Calculated properties

germanium dangling bond with two Ge neighbors and one O neighbor, near the interface between Ge(001) and GeO2, 0.9 Å into the Ge from interface 1, total charge 0, reaction: Ge• + HF → Ge-F + H by HSE06 (remark: one path at one site in one model; a route with other bond changes is lower; the path isn't fully converged; more than one step, with one saddle converged; not checked against measurements) -> energy of the transition state relative to the neutral dangling bond alone and HF in the gas 1.76 eV
aqueous-phase hydrolysis of the In-P linkage by water in the In(OH)2(H2O)-PH2 cluster representing InP, model with 3 extra explicit waters, bond hydrolysis in pure water by r²SCAN-D4/SMD//B3LYP-D4 (remark: this method missed its lab check; the metal has fewer neighbors than in many solids, so may react far more easily than its film; the metal may hold too few waters; ωB97M-V's barriers on metals are below measured ones) -> Gibbs energy barrier at 25 °C (largest rise from the reactants or any minimum reached first) 80.9 kJ/mol, log10 of the Eyring rate per bond in s⁻¹ (25 °C, in pure water) -1.4
polar Pca2₁ ZrO2 containing In on 6.25% of cation sites together with compensating O-site vacancies on 1.56% of O sites, in-plane lattice fixed to the polar phase's (111) plane at -2% biaxial strain, most stable orientation of this phase, one Zr30In2O63 special quasirandom structure by r²SCAN+rVV10 -> effective coordination number of In 6.3, mean bond length of In 2.175 Å, effective coordination number of Zr 6.7, mean bond length of Zr 2.131 Å, effective coordination number of O 3.4, mean bond length of O 2.132 Å
baddeleyite-type hafnium(IV) oxide, Lu at the Hf position adjacent to F at the O position (LuHf–FO), charge -1, spin 1/2, on the O site with 3 Hf at a mean 2.08 Å, about C1 symmetry, nucleus: Hf with 7 O at 2.04 to 2.26 Å, 5.65 Å from the atom with the most spin by PBEsol on HSE06 geometries (remark: hardly checked against measurements for such a metal; the orbital term is left out, and may be large; the isotropic part lacks core polarization) -> isotropic ¹⁷⁷Hf hyperfine coupling a 18.2 MHz, axial ¹⁷⁷Hf hyperfine coupling b (A∥ = a + 2b) -0.55 MHz
HfSSe (S-Hf-Se from the bottom) on ZrS2 bilayer midway between AbC AbC and AbC BcA stacking, registry given bottom first, anions in caps, strained to a shared lattice constant a by optB86b-vdW (remark: not checked against measurements) -> electrostatic potential step (vacuum above minus below) 22.5 mV
antipolar orthorhombic (Pbca) ZrO2 with Si on 6.25% of the cation sites and Ce on 6.25% of the cation sites, stress-free, one quasi-random Zr28Si2Ce2O64 cell by r²SCAN+rVV10 -> volume per cation site 33.93 Å³
freestanding monolayer h-BN with adsorbed C2H4, molecularly adsorbed at 0.74 per nm² by r²SCAN+rVV10 -> shortest nonbonded distance from adsorbate C to surface B 3.36 Å, largest change in C-H bond length on adsorption 0.001 Å, largest change in C-C bond length on adsorption 0.000 Å
monoclinic zirconium(IV) oxide, S at the O position (SO), charge -1, spin 1/2, on the O site with 3 Zr at a mean 2.09 Å, about C1 symmetry, nucleus: Zr with 7 O at 2.07 to 2.28 Å, 3.17 Å from the atom with the most spin by HSE06 (remark: hardly checked against measurements for such a metal; much of the isotropic part may be the PAW potential's error; the isotropic part is numerically unsure by about 3 MHz; the orbital term is left out, and may be large; the isotropic part lacks core polarization) -> principal ⁹¹Zr hyperfine value (smallest in size) 17.4 MHz, principal ⁹¹Zr hyperfine value (middle in size) 33.6 MHz, principal ⁹¹Zr hyperfine value (largest in size) 39.9 MHz